DFT results

| Crystal | Space group | System | Functional | net spin moment [μB/atom] | observed |
|---|---|---|---|---|---|
| Mn2Sn | P-62m | ↑↓↑↓ spin stacking of (0001) planes | GGA-PBEsol | 0.06 | Mn2Sn (P63/mmc): saturation moment per atom 0.9 μB |